DFT results

Te_Cu at the fcc Cu Σ9 (221)[11̄0] symmetric tilt grain boundary, GB area per Te atom 0.39 nm², pulled perpendicular to the GB at 0 K with Poisson contraction suppressed, GBs spaced 12 Å apart in a 80-site bicrystal of minimum transverse size 5.1 Å by RPBE (remark: not checked against measurements) => change in ideal tensile strength relative to the clean grain boundary -35.3 %